DFT results

monoclinic Mo2NiPt intermetallic (P2/m), 4 + 4 superlattice / r2SCAN / average bond length from Pt to its 12 closest atoms: 2.742 Å / average bond length from Ni to its 12 closest atoms: 2.675 Å
Nb2Pd3Pt3 (Pmmm), 1 + 1 superlattice / r2SCAN / average bond length from Pt to its 12 closest atoms: 2.799 Å